Calculated properties

CSi3 (P-4m2), under biaxial strain of +1.6% in the (001) plane, other dimensions fixed by DFT (r2SCAN) → density of states N(E) averaged over approximately E_F ± 0.2 eV 0.065 states/eV per atom, strain-induced change in total energy 6.864 meV per atom, average in-plane normal stress (+ tensile, − compressive) 4.560 GPa
MnP-type NiSi (Pnma), under biaxial strain of +4.5% in the (001) plane, other dimensions fixed by hybrid DFT (HSE06) → density of states N(E) averaged over approximately E_F ± 0.2 eV 0.203 states/eV per atom, strain-induced change in total energy 58.75 meV per atom, average in-plane normal stress (+ tensile, − compressive) 15.63 GPa
SnGeN2 (P63/mmc) by SCAN → density of states N(E) averaged over approximately E_F ± 0.2 eV 0.070 states/eV per atom
Ag2CuMg4 (R-3m) by HSEsol+SOC → density of states N(E) averaged over approximately E_F ± 0.2 eV 0.282 states/eV per atom
InSb (P4/nmm) by HSE06+D3(BJ) → density of states N(E) averaged over approximately E_F ± 0.2 eV 0.152 states/eV per atom
AuBa (P6_3/mmc) by AM05 → density of states N(E) averaged over approximately E_F ± 0.2 eV 0.609 states/eV per atom, avg. Fermi velocity v_F 4.295 10⁵ m/s
AgInSn (R-3m) by DFT (r2SCAN) → density of states N(E) averaged over approximately E_F ± 0.2 eV 0.394 states/eV per atom, Drude ħω_p (rms average over x, y and z) 7.077 eV, in-plane Drude plasma frequency 6.905 eV, ħω_p,c 7.408 eV, ⟨ρλ⟩ (orientational average) 11.27 10⁻¹⁶ Ω m², in-plane ρ_0 × λ (⊥ c) 11.51 10⁻¹⁶ Ω m²
3R-NbSe2 (R3m), -1.5% uniaxial strain along [11-20], other dimensions held by DFT (r2SCAN) → density of states N(E) averaged over approximately E_F ± 0.2 eV 0.890 states/eV per atom, avg. Fermi velocity v_F 2.421 10⁵ m/s
Hf2SSe5V (P3m1), at the lattice parameters of Hf2SnSSe5 by DFT (PBEsol) → density of states N(E) averaged over approximately E_F ± 0.2 eV 0.366 states/eV per atom, spin polarization ratio near the Fermi energy 75.14 %, largest on-site spin moment 1.716 μB
CaInPbSc (F-43m) by DFT (PBEsol) → density of states N(E) averaged over approximately E_F ± 0.2 eV 0.744 states/eV per atom, avg. Fermi velocity v_F 4.825 10⁵ m/s
AlAsGaN (P-4m2) by optB88-vdW → density of states N(E) averaged over approximately E_F ± 0.2 eV 0.125 states/eV per atom
Mo3Ru (Immm) by DFT (PBEsol) → density of states N(E) averaged over approximately E_F ± 0.2 eV 0.935 states/eV per atom, avg. Fermi velocity v_F 4.189 10⁵ m/s, Drude ħω_p (rms average over x, y and z) 6.230 eV, ⟨ρλ⟩ (orientational average) 6.742 10⁻¹⁶ Ω m²
CO2V6 (P-31m) by MS1 → density of states N(E) averaged over approximately E_F ± 0.2 eV 0.751 states/eV per atom
L12 TiPt3 (Pm-3m) by WC → density of states N(E) averaged over approximately E_F ± 0.2 eV 0.432 states/eV per atom, avg. Fermi velocity v_F 2.549 10⁵ m/s
SrLaZn2Ga2 (P-3m1) by hybrid DFT (HSE06) → density of states N(E) averaged over approximately E_F ± 0.2 eV 0.422 states/eV per atom
MnCrB2 (Amm2) by AM05 → density of states N(E) averaged over approximately E_F ± 0.2 eV 0.721 states/eV per atom, avg. Fermi velocity v_F 2.633 10⁵ m/s, spin polarization ratio near the Fermi energy 18.34 %, largest on-site spin moment 1.745 μB
GePb4Sn3 (P-43m) by BLYP → density of states N(E) averaged over approximately E_F ± 0.2 eV 0.188 states/eV per atom, Hill-averaged shear modulus G_H 11.19 GPa, E_VRH 29.32 GPa, elastic modulus C11 35.72 GPa, elastic modulus C12 20.64 GPa, elastic modulus C44 14.58 GPa
FeIrTaZn (F-43m) by PBEsol+SOC → density of states N(E) averaged over approximately E_F ± 0.2 eV 0.230 states/eV per atom
B2CoLa2NiRh4 (I4/mmm) by DFT (PBEsol) → density of states N(E) averaged over approximately E_F ± 0.2 eV 0.386 states/eV per atom, spin polarization ratio near the Fermi energy -38.63 %, Hill-averaged shear modulus G_H 66.64 GPa, E_VRH 177.5 GPa, elastic modulus C11 264.4 GPa, elastic modulus C12 163.3 GPa
Ba2ScHfO6 (Fm-3m) by DFT (PBEsol) → density of states N(E) averaged over approximately E_F ± 0.2 eV 0.716 states/eV per atom
Cu3Mo (Pm-3m) by DFT (PBEsol) (remark: not the ground state) → density of states N(E) averaged over approximately E_F ± 0.2 eV 1.803 states/eV per atom, avg. Fermi velocity v_F 1.665 10⁵ m/s, spin polarization ratio near the Fermi energy -42.42 %, largest on-site spin moment 0.780 μB
Ge2Si (Fm-3m) by DFT (PBEsol) → density of states N(E) averaged over approximately E_F ± 0.2 eV 0.495 states/eV per atom, avg. Fermi velocity v_F 11.87 10⁵ m/s, Drude ħω_p (rms average over x, y and z) 10.34 eV, ⟨ρλ⟩ (orientational average) 5.883 10⁻¹⁶ Ω m²
Hf2NiZr (P4/mmm) by DFT (LDA) → density of states N(E) averaged over approximately E_F ± 0.2 eV 0.732 states/eV per atom, avg. Fermi velocity v_F 3.604 10⁵ m/s
PdPtRhY (Pmmm), at the lattice parameters of ScRhPtPd by DFT (LDA) → density of states N(E) averaged over approximately E_F ± 0.2 eV 0.906 states/eV per atom, avg. Fermi velocity v_F 3.930 10⁵ m/s